First-principles data

With r2SCAN+rVV10, we obtain for a free-standing ZrO₂ slab (parent phase: polar orthorhombic Pca21, orientation: (001), cation layers: 6) (spontaneous polarization along c, positive termination gains 1 Cl⁻ and negative termination gains 1 H⁺, both per 27 Å²) (remark: not checked against measurements) an average bond length in cation layer 1 from the positive polar surface of 2.112 Å, an average bond length in cation layer 2 from the positive polar surface of 2.163 Å, an average bond length in cation layer 3 from the positive polar surface of 2.150 Å, an average bond length in cation layer 4 from the positive polar surface of 2.150 Å, an average bond length in cation layer 5 from the positive polar surface of 2.148 Å and an average bond length in cation layer 6 from the positive polar surface of 2.110 Å.
Calculations on a free-standing Hf₀.₅Zr₀.₅O₂ slab (parent phase: polar orthorhombic Pca21, orientation: (111), cation layers: 2) (c-axis polarization, plane-by-plane Hf/Zr alternation, 1×2 surface supercell, 1 extra O²⁻ on the positive surface and as many missing from the negative surface per 91 Å²) with r2SCAN+rVV10 (remark: not checked against measurements; it may have no barrier to the lower form; only metastable) yield an average bond length in cation layer 1 from the positive polar surface of 2.123 Å and an average bond length in cation layer 2 from the positive polar surface of 2.080 Å.
Calculations on an m-HfO₂ (100) slab in vacuum (P21/c, 6 cation layers) (surface peroxide formed by adding 2 O to each face of the 27 Å² cell) with r2SCAN+rVV10 (remark: not checked against measurements) yield an average bond length in cation layer 1 from the surface (averaged over both surfaces) of 2.109 Å, an average bond length in cation layer 2 from the surface (averaged over both surfaces) of 2.126 Å and an average bond length in cation layer 3 from the surface (averaged over both surfaces) of 2.125 Å.
With r2SCAN+rVV10, we obtain for a freestanding (001)-oriented brookite (Pbca) TiO₂ film 6 cation layers thick (Miller indices referred to a 9.2 × 5.4 × 5.1 Å cell, 5 H₂O adsorbed per 50 Å² surface cell on each side) (remark: not checked against measurements; some molecules are loosely bound and turn easily; sensitive to the arrangement of H) a mean bond length in cation plane 1 from the higher-E_vac surface of 1.931 Å, a mean bond length in cation plane 2 from the higher-E_vac surface of 1.943 Å, a mean bond length in cation plane 3 from the higher-E_vac surface of 1.942 Å, a mean bond length in cation plane 4 from the higher-E_vac surface of 1.942 Å, a mean bond length in cation plane 5 from the higher-E_vac surface of 1.944 Å and a mean bond length in cation plane 6 from the higher-E_vac surface of 1.932 Å.